First-principles data

diamond cubic Si (Fd-3m, No. 227), Pd substitutional, charge +1, spin 1/2, about C3v symmetry, nucleus: Si with 4 Si at 2.34 to 2.35 Å, 2.34 Å from the atom with the most spin, mean of 3 alike / r²SCAN on HSE06 geometries / net spin on the atom (in its Voronoi cell) 0.016 electrons
4H-SiC, missing Si atom neighboring a C antisite on the Si site, 4H polytype, charge -3, spin 1/2, on the hexagonal site of Si and the quasi-cubic site of Si, about Cs symmetry, nucleus: C with 4 C at 1.57 to 1.69 Å, part of the defect, 1.57 Å from the atom with the most spin / r²SCAN on HSE06 geometries / net spin on the atom (in its Voronoi cell) -0.017 electrons